Relaxed structures from a DFT study of W on C's site at the 90° Shockley partial in C (Fd-3m)

They can include metastable forms and reference structures, such as a clean host or a free molecule. Learned potentials proposed many of the starting structures, and made any amorphous part.

The defect in the dipole's cell (C575W), relaxed in r2SCAN:
576
Lattice="12.3639 -12.4029 0.0097 13.8274 12.4029 -0.0127 0 0 10.0687" pbc="T T T"
C 12.928 -10.569 0.013
C 14.338 -10.036 0.016
C 9.911 -8.528 0.01
C 14.276 -8.493 0.013
C 11.36 -7.996 0.011
C 15.699 -7.959 0.011
C 6.917 -6.473 0.01
C 11.332 -6.445 0.011
C 15.682 -6.435 0.011
C 12.788 -5.93 0.012
C 17.124 -5.926 0.007
C 12.8 -4.386 0.015
C 17.133 -4.412 0.018
C 5.403 -3.853 0.003
C 14.257 -3.879 0.02
C 18.585 -3.925 0.035
C 9.886 -3.848 0.008
C 22.882 -2.425 0.012
C 9.945 -2.291 0.011
C 14.289 -2.333 0.04
C 2.372 -1.816 0.013
C 11.456 -1.792 0.013
C 15.901 -0.269 0.038
C 2.205 -0.247 0.031
C 11.61 -0.245 0.023
C 17.432 0.229 0.038
C 0.72 0.264 0.013
C 4.982 0.319 0.045
C 13.09 0.26 0.015
C 13.241 1.806 0.012
C 17.66 1.752 0.014
C 22.377 1.758 0.003
C 4.834 1.896 0.007
C 8.993 1.932 0.019
C 19.248 2.209 0.029
C 14.731 2.316 0.012
C 23.813 2.327 0
C 10.425 2.378 0.009
C 19.263 3.8 0.011
C 10.485 3.902 0.006
C 14.812 3.859 0.007
C 20.753 4.338 0.002
C 11.933 4.394 0.004
C 16.299 4.364 0.008
C 11.961 5.924 0.002
C 16.32 5.919 0.002
C 7.643 5.951 -0.001
C 9.088 6.436 0.01
C 13.407 6.438 0
C 17.791 6.436 0.002
C 9.094 7.944 0.02
C 13.396 7.979 -0.004
C 17.773 8.005 -0.003
C 10.526 8.458 -0.002
C 14.833 8.503 -0.004
C 14.773 10.051 -0.005
C 11.897 10.54 -0.003
C 18.593 -2.402 0.114
C 20.07 -1.924 0.087
C 15.719 -1.836 0.058
C 8.767 0.449 0.176
C 20.383 -0.461 0.363
C 7.269 0.461 0.843
C 21.909 -0.447 1.075
C 6.943 1.948 1.14
C 7.657 -3.819 1.234
C 7.668 -2.234 1.204
C 22.132 -1.942 1.246
C 24.762 0.244 1.244
C 8.324 2.477 1.25
C 5.481 4.462 1.232
C 10.758 -10.589 1.265
C 12.18 -10.052 1.27
C 12.107 -8.507 1.269
C 16.424 -8.467 1.262
C 9.146 -8.033 1.267
C 13.542 -7.983 1.27
C 9.124 -6.457 1.265
C 13.518 -6.442 1.27
C 17.84 -6.437 1.257
C 19.286 -5.955 1.267
C 6.178 -5.946 1.268
C 10.595 -5.932 1.269
C 14.962 -5.926 1.27
C 19.291 -4.458 1.279
C 6.169 -4.353 1.259
C 10.605 -4.371 1.27
C 14.975 -4.394 1.274
C 20.727 -3.968 1.302
C 12.083 -3.865 1.274
C 16.426 -3.895 1.277
C 20.725 -2.471 1.327
C 16.466 -2.36 1.292
C 3.14 -2.323 1.273
C 12.137 -2.316 1.282
C 17.936 -1.88 1.331
C 4.595 -1.762 1.282
C 13.61 -1.81 1.287
C 9.248 -1.742 1.252
C 13.752 -0.26 1.282
C 18.061 -0.309 1.275
C 4.441 -0.198 1.343
C 9.504 -0.19 1.315
C 2.9 0.293 1.302
C 10.957 0.282 1.289
C 15.232 0.25 1.279
C 19.896 1.687 1.324
C 11.092 1.832 1.273
C 15.421 1.793 1.274
C 2.716 1.856 1.268
C 21.54 2.213 1.263
C 12.556 2.33 1.271
C 16.958 2.294 1.276
C 4.102 2.406 1.26
C 17.022 3.841 1.27
C 21.492 3.81 1.258
C 12.634 3.871 1.265
C 8.346 3.962 1.259
C 18.526 4.332 1.273
C 9.786 4.425 1.263
C 14.101 4.38 1.264
C 9.806 5.935 1.265
C 14.129 5.923 1.26
C 18.534 5.917 1.263
C 11.246 6.436 1.261
C 15.59 6.44 1.259
C 11.241 7.96 1.258
C 15.575 7.992 1.256
C 12.666 8.488 1.255
C 17.028 8.524 1.256
C 12.62 10.03 1.25
C 14.025 10.565 1.254
C 13.872 12.137 1.252
C 19.537 0.154 1.442
C 7.364 -0.157 2.317
C 22.512 0.195 2.422
C 6.204 2.474 2.436
C 12.932 -10.568 2.528
C 14.34 -10.034 2.533
C 9.906 -8.532 2.524
C 14.277 -8.493 2.529
C 11.359 -7.999 2.526
C 15.7 -7.966 2.526
C 6.916 -6.471 2.526
C 11.333 -6.446 2.527
C 15.683 -6.441 2.527
C 8.387 -5.931 2.52
C 12.79 -5.929 2.528
C 17.12 -5.937 2.521
C 12.804 -4.385 2.53
C 17.13 -4.428 2.528
C 8.389 -4.345 2.512
C 18.573 -3.963 2.529
C 14.267 -3.876 2.531
C 5.434 -3.823 2.523
C 9.878 -3.841 2.529
C 18.589 -2.476 2.539
C 22.842 -2.408 2.51
C 9.924 -2.28 2.535
C 14.32 -2.333 2.532
C 5.394 -2.221 2.514
C 2.366 -1.818 2.526
C 11.439 -1.789 2.54
C 15.785 -1.834 2.532
C 7.014 -1.7 2.452
C 15.916 -0.28 2.523
C 24.057 -0.296 2.469
C 2.2 -0.246 2.536
C 17.387 0.199 2.502
C 0.726 0.264 2.517
C 13.085 0.264 2.545
C 17.645 1.746 2.547
C 13.24 1.809 2.532
C 22.346 1.756 2.491
C 4.809 1.945 2.526
C 8.961 1.88 2.519
C 14.731 2.321 2.529
C 23.804 2.317 2.504
C 10.41 2.354 2.527
C 19.261 3.808 2.547
C 10.477 3.89 2.522
C 14.812 3.864 2.525
C 6.202 3.97 2.474
C 20.755 4.34 2.522
C 11.93 4.387 2.522
C 16.3 4.371 2.524
C 7.633 4.456 2.509
C 11.959 5.919 2.518
C 16.323 5.926 2.519
C 7.641 5.954 2.519
C 9.087 6.435 2.525
C 13.407 6.435 2.517
C 17.798 6.445 2.519
C 9.087 7.941 2.533
C 13.396 7.976 2.512
C 17.783 8.022 2.514
C 10.513 8.464 2.514
C 14.832 8.501 2.512
C 14.773 10.048 2.509
C 11.871 10.544 2.496
C 19.981 -1.948 2.624
C 11.596 -0.242 2.556
C 8.813 0.318 2.556
C 19.248 2.228 2.575
C 5.032 0.448 2.698
C 19.661 -0.462 2.908
C 6.519 0.456 3.377
C 18.139 -0.441 3.616
C 17.919 -1.929 3.73
C 21.974 -0.322 3.707
C 24.753 0.245 3.741
C 6.848 1.937 3.672
C 10.749 -10.592 3.775
C 12.177 -10.054 3.784
C 12.106 -8.508 3.786
C 16.423 -8.461 3.79
C 9.158 -8.015 3.784
C 13.542 -7.984 3.787
C 9.132 -6.449 3.781
C 13.518 -6.443 3.787
C 17.843 -6.435 3.776
C 6.178 -5.946 3.785
C 10.599 -5.927 3.784
C 14.963 -5.928 3.786
C 19.288 -5.949 3.786
C 6.169 -4.356 3.779
C 10.609 -4.37 3.785
C 14.977 -4.398 3.786
C 19.296 -4.449 3.791
C 20.737 -3.964 3.804
C 12.088 -3.864 3.787
C 16.425 -3.903 3.783
C 7.652 -3.82 3.771
C 20.736 -2.458 3.823
C 16.467 -2.378 3.775
C 3.13 -2.332 3.779
C 12.147 -2.317 3.787
C 7.66 -2.232 3.754
C 22.117 -1.899 3.753
C 4.563 -1.763 3.778
C 13.625 -1.809 3.783
C 9.209 -1.742 3.813
C 13.773 -0.26 3.79
C 4.291 -0.191 3.84
C 15.261 0.25 3.779
C 2.849 0.287 3.805
C 10.905 0.289 3.825
C 20.133 1.718 3.838
C 11.083 1.833 3.793
C 15.427 1.795 3.786
C 2.711 1.86 3.785
C 12.554 2.329 3.788
C 16.951 2.3 3.782
C 21.59 2.287 3.78
C 4.101 2.422 3.787
C 8.288 2.397 3.761
C 17.021 3.846 3.782
C 21.526 3.842 3.776
C 8.329 3.925 3.768
C 12.633 3.871 3.783
C 18.523 4.345 3.79
C 9.777 4.406 3.777
C 14.101 4.379 3.782
C 5.484 4.459 3.754
C 9.801 5.922 3.777
C 14.129 5.922 3.777
C 18.532 5.922 3.78
C 11.244 6.428 3.772
C 15.59 6.438 3.777
C 11.241 7.952 3.765
C 15.573 7.989 3.772
C 12.666 8.487 3.764
C 17.024 8.519 3.772
C 12.62 10.033 3.754
C 14.027 10.565 3.76
C 13.875 12.136 3.752
C 9.356 -0.194 3.863
C 20.52 0.168 3.939
C 6.427 -0.176 4.831
C 12.929 -10.569 5.047
C 9.912 -8.528 5.043
C 14.277 -8.491 5.047
C 11.361 -7.995 5.045
C 15.7 -7.957 5.045
C 6.919 -6.47 5.045
C 11.334 -6.444 5.044
C 15.686 -6.431 5.044
C 8.39 -5.933 5.038
C 12.791 -5.927 5.045
C 17.128 -5.923 5.038
C 8.395 -4.354 5.029
C 12.805 -4.383 5.045
C 17.144 -4.406 5.041
C 5.403 -3.852 5.038
C 14.267 -3.874 5.042
C 18.596 -3.922 5.043
C 9.887 -3.847 5.042
C 18.628 -2.398 4.977
C 22.883 -2.428 4.993
C 5.345 -2.293 5.028
C 9.945 -2.29 5.046
C 14.309 -2.33 5.03
C 2.372 -1.816 5.047
C 11.457 -1.792 5.046
C 15.756 -1.833 5.009
C 6.794 -1.725 4.964
C 15.956 -0.283 5.006
C 24.113 -0.29 4.996
C 17.526 0.23 4.96
C 22.667 0.189 4.951
C 0.719 0.264 5.044
C 13.095 0.26 5.045
C 13.243 1.806 5.046
C 17.686 1.756 5.008
C 22.38 1.757 5.027
C 4.834 1.896 5.042
C 14.735 2.314 5.044
C 23.815 2.326 5.031
C 10.425 2.378 5.044
C 6.206 2.455 4.969
C 19.268 3.809 5.044
C 10.485 3.902 5.04
C 14.814 3.858 5.042
C 6.198 3.962 5.003
C 20.757 4.344 5.036
C 7.631 4.449 5.024
C 11.933 4.395 5.039
C 16.301 4.362 5.042
C 11.961 5.924 5.035
C 16.321 5.918 5.039
C 7.642 5.952 5.031
C 9.091 6.429 5.034
C 13.407 6.438 5.033
C 17.791 6.437 5.038
C 9.097 7.93 5.038
C 13.396 7.979 5.028
C 17.773 8.005 5.032
C 10.527 8.454 5.013
C 14.833 8.503 5.029
C 14.773 10.051 5.026
C 11.896 10.539 4.998
C 14.339 -10.035 5.05
C 20.1 -1.941 5.111
C 2.205 -0.246 5.064
C 11.611 -0.245 5.057
C 4.982 0.319 5.08
C 8.992 1.932 5.055
C 19.264 2.228 5.055
C 8.766 0.449 5.212
C 20.435 -0.461 5.347
C 7.269 0.461 5.879
C 17.796 -1.826 6.006
C 21.949 -0.458 6.083
C 16.431 -2.353 6.246
C 7.669 -2.235 6.24
C 22.207 -1.954 6.229
C 18.101 -0.261 6.236
C 6.943 1.949 6.175
C 10.757 -10.59 6.297
C 12.18 -10.052 6.303
C 12.108 -8.507 6.303
C 16.426 -8.463 6.297
C 9.148 -8.032 6.302
C 13.543 -7.981 6.304
C 9.126 -6.456 6.299
C 13.52 -6.44 6.304
C 17.844 -6.424 6.292
C 6.179 -5.947 6.304
C 10.597 -5.931 6.303
C 14.965 -5.922 6.303
C 19.289 -5.94 6.299
C 6.169 -4.353 6.294
C 10.608 -4.37 6.303
C 14.981 -4.39 6.302
C 19.303 -4.43 6.315
C 20.759 -3.99 6.317
C 12.089 -3.864 6.305
C 16.433 -3.887 6.294
C 7.657 -3.819 6.269
C 20.839 -2.522 6.304
C 3.139 -2.323 6.308
C 12.151 -2.316 6.307
C 4.594 -1.762 6.317
C 13.634 -1.81 6.301
C 9.251 -1.742 6.287
C 13.774 -0.265 6.297
C 9.506 -0.19 6.35
C 15.267 0.24 6.282
C 24.76 0.242 6.271
C 2.898 0.294 6.337
C 10.96 0.282 6.323
C 19.929 1.698 6.343
C 11.094 1.832 6.307
C 15.437 1.782 6.297
C 2.716 1.858 6.302
C 21.547 2.213 6.294
C 12.559 2.329 6.305
C 16.972 2.269 6.301
C 4.102 2.409 6.294
C 8.323 2.479 6.285
C 17.03 3.828 6.301
C 21.497 3.811 6.291
C 12.635 3.871 6.299
C 8.346 3.965 6.294
C 18.529 4.328 6.308
C 9.786 4.426 6.297
C 14.102 4.378 6.298
C 5.482 4.47 6.268
C 9.807 5.935 6.297
C 14.13 5.923 6.294
C 18.534 5.915 6.298
C 11.246 6.438 6.292
C 15.591 6.438 6.294
C 11.243 7.962 6.285
C 15.574 7.991 6.291
C 12.667 8.489 6.284
C 17.027 8.524 6.291
C 12.619 10.03 6.273
C 14.023 10.565 6.281
C 13.87 12.136 6.281
C 4.44 -0.197 6.377
C 19.645 0.162 6.412
C 7.365 -0.157 7.352
C 8.39 -4.345 7.547
C 22.881 -2.412 7.546
C 5.394 -2.221 7.549
C 7.015 -1.7 7.486
C 15.91 -0.286 7.546
C 24.068 -0.296 7.507
C 22.541 0.189 7.468
C 22.352 1.751 7.528
C 23.805 2.316 7.539
C 6.205 2.477 7.471
C 6.202 3.975 7.508
C 7.632 4.464 7.544
C 13.395 7.977 7.546
C 17.783 8.021 7.548
C 10.526 8.463 7.55
C 14.83 8.501 7.547
C 14.769 10.048 7.543
C 11.89 10.542 7.531
C 12.931 -10.568 7.563
C 14.34 -10.033 7.567
C 9.907 -8.533 7.558
C 14.278 -8.491 7.563
C 11.359 -7.999 7.561
C 15.701 -7.961 7.56
C 6.917 -6.474 7.561
C 11.333 -6.446 7.561
C 15.685 -6.433 7.561
C 8.388 -5.932 7.555
C 12.791 -5.929 7.562
C 17.124 -5.916 7.556
C 12.806 -4.384 7.562
C 17.145 -4.389 7.566
C 14.27 -3.877 7.563
C 18.607 -3.931 7.582
C 5.434 -3.824 7.557
C 9.881 -3.841 7.562
C 9.93 -2.28 7.568
C 14.326 -2.334 7.561
C 20.461 -1.915 7.582
C 2.363 -1.818 7.56
C 11.452 -1.789 7.571
C 15.787 -1.833 7.56
W 18.623 -1.83 7.642
C 2.198 -0.246 7.57
C 11.606 -0.244 7.586
C 17.37 0.18 7.581
C 0.722 0.264 7.552
C 8.815 0.319 7.59
C 13.099 0.26 7.572
C 17.658 1.727 7.593
C 13.246 1.805 7.563
C 4.809 1.947 7.56
C 8.961 1.881 7.553
C 19.256 2.206 7.609
C 14.739 2.311 7.56
C 10.411 2.355 7.561
C 19.263 3.797 7.582
C 10.477 3.892 7.557
C 14.816 3.857 7.557
C 20.756 4.335 7.557
C 11.93 4.388 7.556
C 16.304 4.36 7.557
C 11.959 5.921 7.552
C 16.324 5.921 7.553
C 7.642 5.966 7.555
C 9.092 6.437 7.562
C 13.406 6.436 7.551
C 17.799 6.442 7.553
C 9.101 7.937 7.569
C 20.086 -0.516 7.7
C 5.031 0.449 7.732
C 6.519 0.457 8.41
C 6.848 1.938 8.705
C 10.748 -10.593 8.813
C 12.175 -10.055 8.819
C 12.105 -8.51 8.82
C 16.424 -8.458 8.823
C 9.157 -8.018 8.819
C 13.54 -7.985 8.822
C 9.131 -6.451 8.815
C 13.515 -6.446 8.822
C 17.845 -6.423 8.811
C 6.177 -5.949 8.819
C 10.599 -5.928 8.819
C 14.956 -5.932 8.822
C 19.292 -5.935 8.828
C 6.169 -4.357 8.813
C 10.61 -4.37 8.819
C 14.965 -4.409 8.826
C 19.304 -4.424 8.837
C 20.757 -3.958 8.85
C 12.09 -3.865 8.822
C 16.4 -3.914 8.835
C 7.653 -3.82 8.804
C 3.129 -2.332 8.813
C 12.153 -2.318 8.824
C 7.661 -2.232 8.787
C 22.191 -1.899 8.846
C 4.562 -1.763 8.812
C 13.634 -1.81 8.827
C 9.212 -1.743 8.846
C 13.774 -0.262 8.828
C 22.016 -0.312 8.788
C 15.253 0.245 8.828
C 24.754 0.243 8.785
C 2.848 0.288 8.839
C 11.085 1.832 8.825
C 15.425 1.788 8.824
C 2.711 1.861 8.819
C 12.557 2.327 8.82
C 16.951 2.285 8.829
C 21.586 2.276 8.818
C 4.101 2.424 8.82
C 8.288 2.399 8.794
C 17.022 3.837 8.82
C 21.523 3.835 8.812
C 8.329 3.928 8.802
C 12.634 3.87 8.816
C 18.523 4.335 8.825
C 9.777 4.409 8.813
C 14.102 4.377 8.814
C 5.485 4.466 8.787
C 9.801 5.927 8.816
C 14.129 5.921 8.811
C 18.532 5.917 8.814
C 11.244 6.431 8.811
C 15.59 6.436 8.81
C 11.242 7.956 8.807
C 15.573 7.988 8.806
C 12.666 8.488 8.805
C 17.023 8.519 8.806
C 12.62 10.032 8.8
C 14.026 10.565 8.801
C 13.875 12.136 8.792
C 20.833 -2.461 8.889
C 16.363 -2.413 8.891
C 17.875 -0.438 8.896
C 4.291 -0.19 8.873
C 9.358 -0.194 8.895
C 10.91 0.288 8.857
C 20.124 1.695 8.869
C 20.529 0.157 8.963
C 17.651 -1.867 9.176
C 6.427 -0.175 9.864
C 6.794 -1.725 9.997
C 22.669 0.195 10.021
C 6.206 2.456 10.002
C 6.198 3.962 10.036
C 8.389 -5.935 10.072
C 8.394 -4.355 10.063
C 5.345 -2.294 10.062
C 24.115 -0.289 10.051
C 7.632 4.449 10.059
